DFT results

Crystal & Space group & Case & Functional & Remark & Result \\
\hline
TiSi (titanium monosilicide) & Cmmm & (010) face, slab thickness = 6.3 Å & AM05 & - & density of states within about 0.2 eV of the Fermi energy 0.752 states/eV per atom \\
Fe3Ni2 & - & (110) film, about 8 Å thick ({321} on the underlying cubic axes) & DFT-PBE & - & density of states within about 0.2 eV of the Fermi energy 1.078 states/eV per atom; spin polarization P close to the Fermi level -66.43 %; largest local magnetic moment (spin contribution) 2.818 Bohr magnetons \\
HfMoN$_{2}$ & P$\bar{6}$m2 & - & DFT-PBE & - & density of states within about 0.2 eV of the Fermi energy 0.444 states/eV per atom; mean magnitude of the group velocity on the Fermi surface 4.538 10⁵ m/s \\
VNiP & F$\bar{4}$3m & - & DFT-PBEsol & - & density of states within about 0.2 eV of the Fermi energy 0.879 states/eV per atom; mean magnitude of the group velocity on the Fermi surface 1.823 10⁵ m/s; spin polarization P close to the Fermi level 57.25 %; largest local magnetic moment (spin contribution) 1.462 Bohr magnetons \\
ZrN & - & (10-10) film, about 8 Å thick & DFT-PBE & - & density of states within about 0.2 eV of the Fermi energy 0.388 states/eV per atom \\
PdNiSi2 & Pmc21 & (010) surface, 17.5 Å film & DFT-PBE & - & density of states within about 0.2 eV of the Fermi energy 0.412 states/eV per atom \\
Co$_{2}$PdNi$_{2}$ & I4mm & - & DFT-r2SCAN & - & density of states within about 0.2 eV of the Fermi energy 0.823 states/eV per atom; spin polarization P close to the Fermi level -64.08 %; largest local magnetic moment (spin contribution) 2.020 Bohr magnetons \\
TaAsCl & R3m & ultrathin sheet, 2 layers thick & DFT-PBE & - & density of states within about 0.2 eV of the Fermi energy 0.509 states/eV per atom \\
Pt$_{3}$Se$_{4}$Te$_{2}$ & P3m1 & ultrathin sheet, 1L & PBE+D3(BJ) & - & density of states within about 0.2 eV of the Fermi energy 0.277 states/eV per atom \\
FeNiP$_{4}$(110) & P2/m & slab thickness = 7.5 Å & DFT (LDA) & doubtful & density of states within about 0.2 eV of the Fermi energy 0.401 states/eV per atom \\
Ag & - & (0001) film, about 7 Å thick, with Au for the outermost Ag & DFT-PBE & - & density of states within about 0.2 eV of the Fermi energy 0.313 states/eV per atom \\
TaCu(11$\bar{2}$0) & R$\bar{3}$m & slab thickness = 9.8 Å & DFT-PBE & - & density of states within about 0.2 eV of the Fermi energy 0.816 states/eV per atom \\
Co$_{2}$PtPd & Pmmm & - & DFT-PBE & - & density of states within about 0.2 eV of the Fermi energy 1.197 states/eV per atom; mean magnitude of the group velocity on the Fermi surface 2.902 10⁵ m/s; spin polarization P close to the Fermi level -70.67 %; VRH shear modulus G 94.68 GPa; VRH-averaged elastic modulus E 244.6 GPa; largest local magnetic moment (spin contribution) 1.907 Bohr magnetons \\
CoCu$_{2}$(110) & I4/mmm & slab thickness = 3.5 Å & DFT-r2SCAN & - & density of states within about 0.2 eV of the Fermi energy 0.580 states/eV per atom; spin polarization P close to the Fermi level -47.44 %; largest local magnetic moment (spin contribution) 1.982 Bohr magnetons \\
IrCo$_{2}$ & P$\bar{3}$m1 & - & DFT-r2SCAN & - & density of states within about 0.2 eV of the Fermi energy 1.002 states/eV per atom; mean magnitude of the group velocity on the Fermi surface 3.819 10⁵ m/s; spin polarization P close to the Fermi level -66.77 %; largest local magnetic moment (spin contribution) 2.028 Bohr magnetons \\
TiNbGe$_{2}$Si$_{2}$(100) & C2 & slab thickness = 4.3 Å & DFT-PBE & doubtful: the k-mesh, or the interpolation on it, may be too coarse & density of states within about 0.2 eV of the Fermi energy 0.516 states/eV per atom \\
AlB2-type molybdenum diboride(11$\bar{2}$0) & - & slab thickness = 4.5 Å & r2SCAN+rVV10 & - & density of states within about 0.2 eV of the Fermi energy 0.564 states/eV per atom \\
V$_{2}$RuCoSi$_{2}$(100) & Pmn2$_{1}$ & slab thickness = 7.4 Å & DFT-r2SCAN & - & density of states within about 0.2 eV of the Fermi energy 0.727 states/eV per atom \\
ScNbInC(10$\bar{1}$0) & P6$_{3}$mc & slab thickness = 5.6 Å & DFT-PBE & - & density of states within about 0.2 eV of the Fermi energy 0.822 states/eV per atom \\
HfTi$_{2}$(11$\bar{2}$0) & P$\bar{6}$m2 & slab thickness = 11.6 Å & PBE+rVV10L & - & density of states within about 0.2 eV of the Fermi energy 1.437 states/eV per atom \\
AuCu3-type MgPd$_{3}$(111) & - & slab thickness = 4.5 Å & DFT-PBEsol & - & density of states within about 0.2 eV of the Fermi energy 0.967 states/eV per atom \\
LaGaSb2 & C2221 & (110) surface, 8.5 Å film & DFT-r2SCAN & doubtful & density of states within about 0.2 eV of the Fermi energy 0.327 states/eV per atom \\
khatyrkite (Al$_{2}$Cu) & - & (100) face, slab thickness = 6.1 Å & DFT-r2SCAN & - & density of states within about 0.2 eV of the Fermi energy 0.413 states/eV per atom \\
body-centered cubic strontium & - & - & r2SCAN+rVV10 & - & density of states within about 0.2 eV of the Fermi energy 1.621 states/eV per atom; mean magnitude of the group velocity on the Fermi surface 2.971 10⁵ m/s \\
HfMoP$_{2}$(010) & Imm2 & slab thickness = 5.1 Å & DFT-PBEsol & - & density of states within about 0.2 eV of the Fermi energy 0.689 states/eV per atom \\
TiC (titanium(IV) carbide) & - & thin (001)-oriented layer, ≈11-Å-thick layer & vdW-DF2 & - & density of states within about 0.2 eV of the Fermi energy 0.162 states/eV per atom \\
B2 nickel monoaluminide(110) & - & slab thickness = 8.1 Å & RPBE & - & density of states within about 0.2 eV of the Fermi energy 0.493 states/eV per atom \\
CrFeRh2 & Pmmm & - & revPBE & doubtful & density of states within about 0.2 eV of the Fermi energy 0.872 states/eV per atom; mean magnitude of the group velocity on the Fermi surface 3.527 10⁵ m/s; spin polarization P close to the Fermi level -7.45 %; largest local magnetic moment (spin contribution) 2.647 Bohr magnetons \\
Ti$_{2}$Sn(11$\bar{2}$0) & P6$_{3}$/mmc & slab thickness = 9.4 Å & DFT-PBEsol & - & density of states within about 0.2 eV of the Fermi energy 0.953 states/eV per atom \\
ordered Hf$_{0.5}$Zr$_{0.5}$Si(010) & Pmc2$_{1}$ & slab thickness = 10.6 Å & DFT-PBEsol & - & density of states within about 0.2 eV of the Fermi energy 0.652 states/eV per atom \\
ZrTi7N4 & Amm2 & (010) surface, 3.5 Å film & DFT-PBE & - & density of states within about 0.2 eV of the Fermi energy 0.882 states/eV per atom \\
IrCo$_{2}$Al & Immm & - & PW91 & - & density of states within about 0.2 eV of the Fermi energy 1.010 states/eV per atom; mean magnitude of the group velocity on the Fermi surface 2.391 10⁵ m/s; spin polarization P close to the Fermi level -54.15 %; largest local magnetic moment (spin contribution) 1.595 Bohr magnetons \\